DFT results

Within r²SCAN, neutral Srᵢ in tetragonal Sr₂Cu₄ZnSi₃ (P4̄m2, tetragonal) (30-atom cell, from the pure elements) is found to have a defect formation enthalpy ΔHf of 4.21 eV.